Calculated properties

rhombohedral SnNaP in #160
functional: r2SCAN
formation energy per atom: -0.4 eV atom⁻¹

Na3PO4 in P213
functional: r2SCAN
formation energy per atom: -2.3 eV atom⁻¹
observed: Na3PO4 (tetragonal, P-421c): formation enthalpy = -1917 kJ/mol (298 K)

elpasolite K2NaScF6 in Fm-3m
functional: r²SCAN+rVV10
formation energy per atom: -3.6 eV atom⁻¹

Li2Hg2AlP3 in Imm2
functional: r2SCAN
formation energy per atom: -0.4 eV atom⁻¹

RbK2PdF5 in Pnma
functional: r²SCAN+rVV10
formation energy per atom: -2.5 eV atom⁻¹

tetragonal InPd5Si in #123
functional: r2SCAN
formation energy per atom: -0.6 eV atom⁻¹

monoclinic Cd2Sr2SbAs2 in #12
functional: r²SCAN+rVV10
formation energy per atom: -0.9 eV atom⁻¹

orthorhombic SnNH2I in #71
functional: optB86b-vdW
formation energy per atom: -0.3 eV atom⁻¹

Li4RuRhSi3 in Imm2
functional: r2SCAN
formation energy per atom: -0.3 eV atom⁻¹

hexagonal Be2Ru in #189
functional: r2SCAN
formation energy per atom: 0.0 eV atom⁻¹

tetragonal TaCuNa2S4 in #121
functional: r2SCAN
formation energy per atom: -1.1 eV atom⁻¹

hexagonal Sn6Nb6Y in #191
functional: r2SCAN
formation energy per atom: -0.4 eV atom⁻¹

monoclinic BiCaNaSe3 in #12
functional: r²SCAN+rVV10
formation energy per atom: -1.3 eV atom⁻¹

tetragonal CoFeV in #107
functional: r2SCAN
formation energy per atom: -0.1 eV atom⁻¹

hexagonal HfNaSe2 in #194
functional: r²SCAN+rVV10
formation energy per atom: -1.5 eV atom⁻¹

monoclinic CaNbO4H in #4
functional: r2SCAN
formation energy per atom: -2.7 eV atom⁻¹